First-principles data

W at the vanadium position in a sheet of vanadium platinum selenide VPtSe4 (on 1 of 6 sublattice sites) was studied in r²SCAN, where its net spin moment of the cell equals 5.005 μB and its largest spin moment on one atom equals 1.417 μB. Within r²SCAN, Zn substituting for Tl in PdAgTl2Cl6 (Fm-3m) (1 in 8) is found to have a substitution energy of 3.12 eV. Within GGA-PBEsol, the (10-11) surface of hexagonal Gd2O2S (P-3m1) (11.8 Å film) is found to have a mean distance to the nearest neighbour of 2.314 Å, a distance between the film's outermost nuclei of 10.62 Å and a shortest distance between two atoms of 2.100 Å. Within HSE12s+SOC, the (100) surface of In4AlP2Sb3 (C2) (9.7 Å film) is found to have a calculated smallest direct gap of 1.442 eV.